crystal	system	method	remark	average reaction energy from zero to this coverage [eV]
Si(100)-(2×1), with one H on each dimer atom, after replacing 0.8 H per nm² by Cl	reaction H(surface) + HCl(g) → Cl(surface) + H2(g), 1.18 nm² cell	RPBE//r2SCAN+rVV10	r2SCAN+rVV10 missed its lab check on metals	-0.65
hydroxylated monoclinic HfO2(001) with a bridging OH coverage of 7.6 per nm², in which 3.8 OH per nm² have been replaced by Cl	reaction OH(surface) + 1/2 Cl2(g) → Cl(surface) + 1/2 O2(g) + 1/2 H2(g), simulation cell with a 1.05 nm² cross-section parallel to the surface	HSE06//r2SCAN+rVV10	not checked against measurements	1.62